Calculated properties

Compound & Symmetry & Method & Remark & Energy relative to the R-3c structure [meV/atom] \\
\hline
ferroelectric LiNbO3 & R3c & rSCAN & doubtful: it includes the strain energy of another functional's geometry & -32.62 \\
lanthanum gallium oxide (LaGaO3) & Imma, orthorhombic & SevenNet-l3i5 (machine-learned potential) & - & -0.39 \\
aluminum chloride (AlCl3) & P321, trigonal & DFT (r2SCAN) & - & 97.60 \\
scandium aluminum oxide (ScAlO3) & Pm-3m, cubic & DFT (PBEsol) & doubtful: it includes the strain energy of another functional's geometry & 325.1 \\